DFT results

| compound | symmetry | theory | remark | result |
|---|---|---|---|---|
| Fe₂₁Ti₉O₄₀ | P1 | r²SCAN+U | - | largest atomic moment 3.92 μB; magnetisation 1.14 T; lead of parallel spins over the best other order -24 meV per magnetic atom |
| Mn₃CoH | P4/mmm | r2SCAN | - | largest atomic moment 3.29 μB; magnetisation 1.15 T; size of the spin polarisation at Fermi level 17 %; lead of parallel spins over the best other order -128 meV per magnetic atom |
| YBiCo₂Se₅ | P2₁/m | r²SCAN+U+rVV10 | - | largest atomic moment 2.50 μB; magnetisation 0.00 T; lead of parallel spins over the best other order -71 meV per magnetic atom |
| Ta | P6/mmm | r2SCAN | the magnetic order is undecided | largest atomic moment 0.07 μB; magnetisation 0.02 T; size of the spin polarisation at Fermi level 6 %; lead of parallel spins over the best other order 0.2 meV per magnetic atom |